First-principles data

r²SCAN+rVV10 run on thallium actinium neptunium sulfide (Tl2Ac2NpS6) [No. 12] finished: Bader partial charge averaged over Tl sites = 0.60 e, Bader partial charge averaged over Ac sites = 2.07 e, Bader partial charge averaged over Np sites = 2.04 e, Bader partial charge averaged over S sites = -1.23 e
r²SCAN+rVV10 run on LiAl(IO3)4 [No. 2] finished: Bader partial charge averaged over Li sites = 0.91 e, Bader partial charge averaged over Al sites = 2.61 e, Bader partial charge averaged over I sites = 2.75 e, Bader partial charge averaged over O sites = -1.21 e
r2SCAN run on Li2Mg3PaSe6 [C2/m] finished: Bader partial charge averaged over Li sites = 0.91 e, Bader partial charge averaged over Mg sites = 1.69 e, Bader partial charge averaged over Pa sites = 2.11 e, Bader partial charge averaged over Se sites = -1.50 e
r2SCAN run on Y3Mg3IrCuZn [No. 174] finished: Bader partial charge averaged over Y sites = 1.53 e, Bader partial charge averaged over Mg sites = 1.29 e, Bader partial charge averaged over Ir sites = -3.35 e, Bader partial charge averaged over Cu sites = -2.94 e, Bader partial charge averaged over Zn sites = -2.15 e
r2SCAN run on scandium nickel germanide (ScNi2Ge3) [No. 139] finished: Bader partial charge averaged over Sc sites = 1.63 e, Bader partial charge averaged over Ni sites = -0.51 e, Bader partial charge averaged over Ge sites = -0.20 e
r2SCAN run on Mg5Ni4Cu intermetallic [No. 123] finished: Bader partial charge averaged over Mg sites = 1.56 e, Bader partial charge averaged over Ni sites = -1.60 e, Bader partial charge averaged over Cu sites = -1.40 e
r²SCAN+rVV10 run on Y6Ge2AsSe3 [No. 12] finished: Bader partial charge averaged over Y sites = 1.77 e, Bader partial charge averaged over Ge sites = -2.10 e, Bader partial charge averaged over As sites = -1.91 e, Bader partial charge averaged over Se sites = -1.50 e
r²SCAN+rVV10 run on C18H17NO4 [P-1] finished: Bader partial charge averaged over C sites = 0.29 e, Bader partial charge averaged over H sites = 0.06 e, Bader partial charge averaged over O sites = -1.19 e, Bader partial charge averaged over N sites = -1.38 e